DFT results

melt-quenched amorphous InGaZnO4 (quench rate 270 K/ps), Zn atom (bonded to 4 O; 3.81 Å from the defect) at interstitial H (charge -1; as H on metal; nearest metals Ga at 1.6 Å, Ga at 2.0 Å, In at 2.6 Å, Zn at 3.5 Å and Zn at 3.5 Å)
functional: LAK on r²SCAN geometries
remark: such values missed their lab check; a learned potential made the glass; usually not the lowest form at this charge
QCC C_Q for Zn-67: -23.3 MHz